Task: estimate the r²SCAN+rVV10 result for CsCuHfTe<sub>3</sub> in P2<sub>1</sub>/m.
Answer: formation energy -0.93 eV per atom

Task: estimate the r2SCAN meta-GGA result for Be<sub>3</sub>Gd<sub>2</sub>O<sub>12</sub>W<sub>2</sub> in I4<sub>1</sub>/acd.
Answer: volume 11.0 Å³ per atom

Task: estimate the r2SCAN meta-GGA result for ISnY in P4/nmm.
Answer: computed band gap 0.00 eV

Task: estimate the HSE06 hybrid DFT result for TiTaRu4AlSi in P4/mmm.
Answer: computed band gap 0.31 eV

Q: What does r²SCAN+rVV10 give for AsHfTeZr in R3m?
A: The volume is 22.0 Å³ per atom.

Q: What does r²SCAN+rVV10 give for B<sub>6</sub>Be<sub>3</sub>O<sub>15</sub>Y<sub>2</sub> in Cc?
A: The formation energy is -2.98 eV per atom.

Task: estimate the r²SCAN+rVV10 result for Hg<sub>2</sub>Se<sub>4</sub>Si in I4<sub>1</sub>/a.
Answer: formation energy -0.29 eV per atom

Task: estimate the r²SCAN+rVV10 result for BaNb2O6 in R3m.
Answer: formation energy -3.10 eV per atom